First-principles data

Within r2SCAN meta-GGA, RbBF₄ (I4₁/amd) is found to have a centre of the filled Rb p states of -6.12 eV and a height of the F p band's lower edge above the Rb p band's upper edge of 0.70 eV.